Calculated properties

monoclinic magnesium tin zinc oxide (Mg₄SnZnO₆) (C2/m) was studied in DFT (PBEsol) (remark: without LO-TO splitting), where its top optical phonon equals 583 cm-1.
Within rVV10, monoclinic C₂SbO₃ (C2/m) (remark: doubtful: it relaxed to a cell whose proportions differ from the given one's by over 8%) is found to have a volume of 13.4 Å³/atom.
Ba2P2O7 (C2/m) was studied in DFT (PBEsol), where its lowest optical phonon at the zone centre (negative if imaginary) equals -45.70 cm⁻¹, its mean electronic relative permittivity equals 2.824 and its long-wavelength refractive index (mean over directions) equals 1.681.
Within PET-MAD-S 1.6 (machine-learned potential), trigonal cesium lanthanum silver iodide (Cs₂LaAgI₆) (P3̄m1) (remark: without LO-TO splitting) is found to have a top optical phonon of 144 cm-1.
triclinic Pt-Ga compound Pt₅Ga (P1̄) was studied in HSE06 hybrid DFT, where its density of states within about 0.4 eV of the Fermi level equals 0.637 states/eV per atom.
Within PBEsol+D3(BJ), orthorhombic AgNCO (Cmcm) (remark: doubtful: it relaxed to a cell whose proportions differ from the given one's by over 8%; without LO-TO splitting) is found to have a top optical phonon of 2151 cm-1.
Within SevenNet-0 (machine-learned potential), CaGa2SiPN3 (Cm) is found to have a bulk modulus of 88 GPa.
SrHfO3 (Cmcm) (+1.5% biaxial strain in the (001) plane) was studied in MACE-MPA-0+D3(BJ) (machine-learned potential), where its energy relative to the unstrained cell equals 5.319 meV/atom and its mean in-plane stress, positive in tension equals 4.128 GPa.
cubic Mn-Co-Sn compound Mn₂CoSn (F4̄3m) was studied in PBEsol+DMFT, where its largest lasting moment of a d shell in the paramagnet equals 3.560 μB and its largest instantaneous moment of a d shell equals 3.709 μB.
Within PET-OMat-S+D3(BJ) (machine-learned potential), monoclinic scandium dioxide (C2/m) is found to have a volume of 10.6 Å³/atom.
Within r2SCAN meta-GGA, monoclinic HfSnSi₂CGe₃ (Cm) is found to have a volume of 20.1 Å³/atom.
Within MACE-MPA-0 (machine-learned potential), rhombohedral ZnSnPAs (R3m) is found to have a shear modulus (Hill average) of 22.32 GPa, a Young's modulus (Hill average) of 58.25 GPa, an elastic constant C11 of 106.8 GPa, an elastic constant C12 of 47.90 GPa, an elastic constant C13 of 23.21 GPa and an elastic constant C33 of 66.64 GPa.
Within HSE06 hybrid DFT, MgAlIn2 (F222) is found to have a volume of 22.3 Å³/atom.
cubic Sc-Ag-Ga compound Sc₂AgGa (Fm3̄m) was studied in r2SCAN meta-GGA, where its density equals 5.722 g/cm³, its mean distance to the nearest neighbour equals 2.932 Å, its lattice constant a equals 6.772 Å and its mean distance from the Ag site to its 8 nearest neighbours equals 2.932 Å.
Within PBEsol+SOC, tetragonal V-Ag-Zn compound V₂Ag₃Zn (P4/mmm) (fixed V₂Pt₃Zn cell) is found to have a density of states within about 0.2 eV of the Fermi level of 0.957 states/eV per atom.
Within r2SCANh, tetragonal CsMg₄P₂As (P4/mmm) is found to have a computed band gap of 2.05 eV.
Within DFT (PBEsol), trigonal zinc vanadium fluoride (ZnVF₆) (P312) is found to have a volume of 11.7 Å³/atom.
MgYIr4 (F-43m) was studied in PET-MAD-S 1.6 (machine-learned potential), where its shear modulus (Hill average) equals 76.99 GPa, its Young's modulus (Hill average) equals 204.7 GPa, its elastic constant C11 equals 258.6 GPa, its elastic constant C12 equals 170.2 GPa, its elastic constant C44 equals 111.6 GPa and its Poisson's ratio (Hill average) equals 0.329.
Within r2SCAN+SOC, Ru3Zn (I4/mmm) is found to have an energy of formation of 0.15 eV/atom.
Within optB86b-vdW, CaPdRuGe2 (I-4m2) is found to have an energy of formation of -0.62 eV/atom.
tetragonal copper zinc selenide (Cu₅ZnSe) (P4/mmm) was studied in r2SCAN meta-GGA, where its energy of formation equals -0.02 eV/atom.
Within DFT (PBEsol), orthorhombic cesium magnesium gold sulfide (CsMgAuS₂) (Cmme) is found to have a lowest optical phonon at the zone centre (negative if imaginary) of 26.82 cm⁻¹, a mean electronic relative permittivity of 4.998 and a long-wavelength refractive index (mean over directions) of 2.236.
Ba8Si3GeO16 (Pm) was studied in r2SCAN+rVV10, where its mean electron mass equals 0.62 m_e.
triclinic Mg₅ZnTe₂SSe₃ (P1) was studied in r2SCAN meta-GGA, where its mean distance from Te to its 4 nearest neighbours equals 2.740 Å.